Simulation summary

crystal; case; theory; remark; energy of the final state relative to the initial state [eV]
Si2=N• dangling bond near the Si2N2O/Si(001) interface; 4.6 Å into the amorphous Si2N2O from interface 1, total charge 0, reaction: N-H + H′2 → N-H′ + HH′; r2SCAN meta-GGA; "one path at one site in one model; not checked against measurements"; 0.00
O vacancy near the interface of monoclinic HfO2(001) on amorphous SiO2; 2.2 Å into the amorphous SiO2 from interface 1, total charge 0, reaction: Si-Si + H2O → Si-OH + H-Si; r2SCAN+rVV10; "one path at one site in one model; an end point may not be fully relaxed; may include a change elsewhere in the stack; not checked against measurements"; -1.07
an N dangling bond (backed by three Ga) near the interface of Si3N4 on the polar faces of GaN; 0.8 Å into the GaN from interface 2, the N face, (000-1), of GaN against Si3N4, total charge 0, reaction: N-H + H′2 → N-H′ + HH′; HSE06 hybrid DFT; "one path at one site in one model; an end point may not be fully relaxed; the path dips below its start; not checked against measurements"; 0.00
SiO2/Si(110) interface; Si dangling bond (backed by three Si, a centre of the Pb family) near the interface, 0.7 Å into the Si from interface 2, total charge 0, reaction: Si• + HF → Si-F + H; HSE06 hybrid DFT; "one path at one site in one model; the released atom ends up bonded, not free; an end point may not be fully relaxed; the path dips below its start; not checked against measurements"; -0.23